First-principles data

Ta3ZrC4 (space group I4/mmm); the Boltzmann equation for a metal (r2SCAN, scaled by Ziman's formula, with PBEsol's spin-orbit correction); phonon-limited resistivity at 77 K by Ziman's formula in r2SCAN, with any correction for spin-orbit coupling: 3.37 μΩ cm
SrTa7O9 (space group P4/mmm); the Boltzmann equation for a metal (r2SCAN, scaled by Ziman's formula, with PBEsol's spin-orbit correction); phonon-limited resistivity at 77 K by Ziman's formula in r2SCAN, with any correction for spin-orbit coupling: 5.81 μΩ cm
CsCl-type WTa; the Boltzmann equation for a metal (r2SCAN, scaled by Ziman's formula, with PBEsol's spin-orbit correction); phonon-limited resistivity at 77 K by Ziman's formula in r2SCAN, with any correction for spin-orbit coupling: 1.08 μΩ cm
TaTi2Ge2 (space group P4/mbm); the Boltzmann equation for a metal (r2SCAN, scaled by Ziman's formula, with PBEsol's spin-orbit correction); phonon-limited resistivity at 77 K by Ziman's formula in r2SCAN, with any correction for spin-orbit coupling: 2.99 μΩ cm
Sc4GeTe3 (space group I4/mmm); the Boltzmann equation for a metal (r2SCAN, scaled by Ziman's formula, with PBEsol's spin-orbit correction); phonon-limited resistivity at 77 K by Ziman's formula in r2SCAN, with any correction for spin-orbit coupling: 5.14 μΩ cm
Hf2ZrC2 (space group R-3m); the Boltzmann equation for a metal (r2SCAN, scaled by Ziman's formula, with PBEsol's spin-orbit correction); phonon-limited resistivity at 77 K by Ziman's formula in r2SCAN, with any correction for spin-orbit coupling: 3.72 μΩ cm
Sn3ZnBa (space group I4mm); the Boltzmann equation for a metal (r2SCAN, scaled by Ziman's formula, with PBEsol's spin-orbit correction); phonon-limited resistivity at 77 K by Ziman's formula in r2SCAN, with any correction for spin-orbit coupling: 5.16 μΩ cm
CuGa2Te4 (space group I-42m); the Boltzmann equation for a metal (r2SCAN, scaled by Ziman's formula, with PBEsol's spin-orbit correction); phonon-limited resistivity at 77 K by Ziman's formula in r2SCAN, with any correction for spin-orbit coupling: 11.51 μΩ cm
TaHfN (space group P4/nmm); the Boltzmann equation for a metal (r2SCAN, scaled by Ziman's formula, with PBEsol's spin-orbit correction); phonon-limited resistivity at 77 K by Ziman's formula in r2SCAN, with any correction for spin-orbit coupling: 4.18 μΩ cm
TaSiAs (space group P4/nmm); the Boltzmann equation for a metal (r2SCAN, scaled by Ziman's formula, with PBEsol's spin-orbit correction); phonon-limited resistivity at 77 K by Ziman's formula in r2SCAN, with any correction for spin-orbit coupling: 8.28 μΩ cm
In3PtBa2 (space group Cm); the Boltzmann equation for a metal (r2SCAN, scaled by Ziman's formula, with PBEsol's spin-orbit correction); phonon-limited resistivity at 77 K by Ziman's formula in r2SCAN, with any correction for spin-orbit coupling: 12.94 μΩ cm
Ni4Hf3Ge4 (space group Immm); the Boltzmann equation for a metal (r2SCAN, scaled by Ziman's formula, with PBEsol's spin-orbit correction); phonon-limited resistivity at 77 K by Ziman's formula in r2SCAN, with any correction for spin-orbit coupling: 7.04 μΩ cm
SnNi5As2 (space group Immm); the Boltzmann equation for a metal (r2SCAN, scaled by Ziman's formula, with PBEsol's spin-orbit correction); phonon-limited resistivity at 77 K by Ziman's formula in r2SCAN, with any correction for spin-orbit coupling: 5.02 μΩ cm